Calculated properties

Cs3USe4 (P2/c) was studied in r2SCAN+rVV10, where its m_h* along b equals 5.0 m_e and its effective mass of holes at 18° to the bc-plane normal equals 18 m_e.

Within r2SCAN+rVV10, LuCl3 (R-3) is found to have a basal-plane hole effective mass of 4.1 m_e and a hole mass parallel to the c-axis of 0.77 m_e.

defect chalcopyrite HgAl2S4 was studied in r²SCAN, where its basal-plane hole effective mass equals 2.3 m_e and its hole mass parallel to the c-axis equals 2.4 m_e.

AgIBr2 (C2/m) was studied in r2SCAN+rVV10, where its m_h* along b equals 0.48 m_e, its hole mass parallel to the c-axis equals 0.97 m_e and its m*_h,a equals 39 m_e.

Within r²SCAN, Hf2PdPtSn2 (Pm) is found to have a m_h* (4° from c*) of 0.69 m_e and a hole mass transverse to that direction of 0.65 m_e.

LaSiTe3 (P21/c) was studied in r2SCAN+rVV10, where its m_h* (4° from c*) equals 0.51 m_e, its m_h* along b equals 1.1 m_e and its m_h* (4° from a) equals 3.1 m_e.

Within r2SCAN+U, Rb2CoO3 (Cmce) is found to have a m*_h,a of 17 m_e.

KLa5S8 (I-4) was studied in r²SCAN, where its basal-plane hole effective mass equals 0.98 m_e and its hole mass parallel to the c-axis equals 12 m_e.

Within r2SCAN+U+rVV10, AgCo2F12 (P-1) is found to have an effective mass of holes at 9° to the bc-plane normal of 4.2 m_e, an effective hole mass 24° away from the [01−1] direction of 13 m_e and an effective hole mass 10° away from the [011] direction of 23 m_e.

Cs2Li2HfSe4 (C222) was studied in r2SCAN+rVV10, where its m_h* along b equals 0.96 m_e, its hole mass parallel to the c-axis equals 1.0 m_e and its m*_h,a equals 1.5 m_e.

Within r²SCAN, Ac2AgPuO8 (P-1) is found to have an effective hole mass 19° away from the [1−10] direction of 2.7 m_e, an effective hole mass 11° away from the [101] direction of 8.4 m_e and an effective hole mass 25° away from the [110] direction of 14 m_e.

Within r2SCAN+U, LiEuNiF6 (P-31c) is found to have a basal-plane hole effective mass of 15 m_e and a hole mass parallel to the c-axis of 13 m_e.

Within r²SCAN, LiY(CN2)2 (Pbcn) is found to have a m*_h,a of 1.6 m_e, a m_h* along b of 2.0 m_e and a hole mass parallel to the c-axis of 2.1 m_e.

Within r2SCAN+rVV10, Tl4TmBi3S8 (R-3m) is found to have a basal-plane hole effective mass of 0.33 m_e and a hole mass parallel to the c-axis of 0.48 m_e.

C13H12Cl2N4OS (P-1) was studied in r2SCAN+rVV10, where its effective mass of holes at 26° to the ac-plane normal equals 8.2 m_e, its m_h* (21° from a) equals 20 m_e and its effective hole mass 20° away from the [01−1] direction equals 25 m_e.

NaAgSrBr4 (Imma) was studied in r2SCAN+rVV10, where its hole mass parallel to the c-axis equals 1.5 m_e, its m_h* along b equals 3.3 m_e and its m*_h,a equals 3.8 m_e.